* GdFeO₃ perovskite: optB88-vdW Gd spin moment 6.79 Bohr magnetons, Fe spin moment 3.51 Bohr magnetons
* Gd-211 (BaGd₂CuO₅): r²SCAN+D4 Gd spin moment 6.86 Bohr magnetons, Cu spin moment 0.62 Bohr magnetons
* GdIr₂ (Fd-3m, no. 227): PBE+D3 Gd spin moment 6.98 Bohr magnetons
* Gd₂CuO₄ (I4/mmm, no. 139): r²SCANh Gd spin moment 6.87 Bohr magnetons, Cu spin moment 0.61 Bohr magnetons
* tetragonal GdC₂: r²SCAN0 Gd spin moment 7.00 Bohr magnetons
* GdSi (Pnma, no. 62): LAK Gd spin moment 7.15 Bohr magnetons
* CsGdCdSe₃ (Cmcm, no. 63): HSE06+D3 Gd spin moment 7.01 Bohr magnetons
* GdAgGe (P-62m, no. 189): vdW-DF2 Gd spin moment 6.92 Bohr magnetons
* rock salt GdAs: PBE0 Gd spin moment 7.04 Bohr magnetons
* CsGdHgSe3 (Cmcm): DFT-r2SCAN Gd spin moment 6.99 Bohr magnetons
* Gd(NO₃)(OH)₂ (P2₁, no. 4): BEEF-vdW Gd spin moment 6.87 Bohr magnetons
* GdIn₃ (Pm-3m, no. 221): optB88-vdW Gd spin moment 7.00 Bohr magnetons